Calculated properties

Task: estimate the r2SCAN meta-GGA result for Ba2Mg4SnGe3 (#115).
Answer: 5p orbital population per Ba atom (occupied states) 6.0, band center ε_5p − EF of occupied Ba states -13.72 eV, 5s orbital population per Sn atom (occupied states) 1.7, band center ε_5s − EF of occupied Sn states -7.21 eV, 5p orbital population per Sn atom (occupied states) 3.5 and band center ε_5p − EF of occupied Sn states -2.22 eV

Task: estimate the r2SCAN meta-GGA result for TiRhIn5 (#123).
Answer: V/N 21.0 Å3/atom

Task: estimate the r2SCAN meta-GGA result for LaPt2Zn5 (Immm).
Answer: heat of formation -0.60 eV/atom

Q: What does r2SCAN meta-GGA give for Pd8Al21 (#88)?
A: The avg. Bader vol. (Pd) is 31.0 Å^3 and the avg. Bader vol. (Al) is 9.6 Å^3.

Task: estimate the r2SCAN+U+rVV10 result for LiTl2TiBr6 (#12).
Answer: unsigned on-site spin magnetic moment (Ti, w/ SOC) 0.88 Bohr magnetons

Q: What does r2SCAN meta-GGA give for MnSn2S4 (#74)?
A: The Mn magnetic moment is 4.11 Bohr magnetons.

Q: What does r2SCAN meta-GGA give for VCoRhGe (#119)?
A: The V 3d PDOS at EF (states/eV/V atom) is 0.62, the Co 3d PDOS at EF (states/eV/Co atom) is 0.33, the Rh 4d PDOS at EF (states/eV/Rh atom) is 0.25, the Ge 4s PDOS at EF (states/eV/Ge atom) is 0.009 and the Ge 4p PDOS at EF (states/eV/Ge atom) is 0.093.

Task: estimate the r2SCAN meta-GGA result for CsNpV2O8 (C2/m).
Answer: b-axis hole mass mh,b 1.9 m₀ and mh* (∥ a) 6.8 m₀

Task: estimate the r2SCAN shifted to the HSE06 gap result for vanadyl arsenate (#33).
Answer: direct absorption onset at α = 1 μm⁻¹ 3.36 eV, calculated onset–gap separation (E_onset − E_gap) 0.05 eV, direct absorption onset at α = 10 μm⁻¹ 3.43 eV, absorption coefficient at 589 nm from direct transitions 0.00 per μm and ideal solar cell efficiency for a 0.5 μm thick absorber with direct absorption only 1.9 %

Q: What does r2SCAN meta-GGA give for Li4PtCrO6 (#5)?
A: The heat of formation is -1.86 eV/atom.

Q: What does r2SCAN meta-GGA give for Sc5MgAu4 (#123)?
A: The perceptual lightness L* is 71, the CIELAB a* is 5, the CIELAB b* is 11 and the CIE 1976 a,b chroma is 12.

Q: What does r2SCAN+U give for Ce3CmZr4O14 (#166)?
A: The mean net atomic charge of Ce from Bader analysis is 2.16 e, the average Bader charge of Cm is 2.16 e, the mean net atomic charge of Zr from Bader analysis is 2.68 e and the mean net atomic charge of O from Bader analysis is -1.38 e.

Q: What does r2SCAN+U give for pyrochlore cerium zirconate?
A: The fully spin-polarised energy range at the top of the valence band is 2.61 eV and the width of the fully spin-polarized energy window above the CBM is 0.03 eV.

Q: What does r2SCAN+rVV10 give for Rb4SnS4 (#218)?
A: The valence-band separation Ev1 − Ev2 is 0.00 eV.

Task: estimate the r2SCAN meta-GGA result for Sc3Rh4Zn (#166).
Answer: elastic constant C11 245 GPa, elastic constant C12 116 GPa, elastic constant C13 112 GPa, elastic constant C33 246 GPa, elastic constant C44 65.1 GPa and elastic constant C14 0.1 GPa

Task: estimate the r2SCAN meta-GGA result for AgIn3Ga (#64).
Answer: V/N 23.1 Å3/atom